Computed values

HSE run on ordered Ru2Ge0.5Si0.5 (P-6m2, no. 187) finished: largest on-site spin moment = 1.403 μB
BLYP run on strontium titanium niobium oxide Sr2TiNbO6 (P4/mmm, no. 123), on the lattice of Sr2ZrNbO6 finished: electronic density of states near the Fermi level (within about 0.2 eV) = 0.267 states/eV per atom
DFT-LDA run on ordered Mg0.25Cd0.5Zn0.25Te (Cm, no. 8) finished: theoretical smallest direct gap = 1.085 eV
SevenNet-l3i5 (machine-learned potential) run on LiHg3O2 (R-3m) (remark: without LO-TO splitting) finished: highest optical phonon frequency at Γ = 744 cm^-1
r²SCAN run on CsCl-type cesium auride, -1% uniaxial strain along [110] finished: theoretical band gap = 1.49 eV; vs observed: unstrained CsAu (CsCl type, Pm-3m): optical gap = 2.6 eV (298 K)
revTPSS run on tantalum titanium vanadium silicide TaTi2VSi4 (Pmm2, no. 25) finished: electronic density of states near the Fermi level (within about 0.2 eV) = 0.562 states/eV per atom
GGA-PBE run on indium tungsten arsenide InWAs3 (R-3c, no. 167), on the lattice of LaWAs3 finished: electronic density of states near the Fermi level (within about 0.2 eV) = 0.627 states/eV per atom
GGA-PBE run on BeZnSeTe (P3m1, no. 156), -1.5% biaxial strain in the (0001) plane (remark: without LO-TO splitting) finished: highest optical phonon frequency at Γ = 499 cm^-1